DFT results

Q: What does r²SCAN ΔSCF on r²SCAN+rVV10 geometries give for a C atom (in a molecule with no bond to the surface; bonded to H and 2 C; one of 3 alike) of intact adsorbed pyridine on trimethylsilylated α-cristobalite SiO2(101) (2.4 OSiMe3/nm², 2.4 OH/nm²) (adsorbed at a surface density of 0.61 × 10¹⁴ per cm²) (remark: its lab check passed, but had no case like this; one of several forms of this termination)?
A: The core-level C 1s binding energy (from the vacuum level of the adsorbate-free surface, calibrated to one measured line) is 290.48 eV.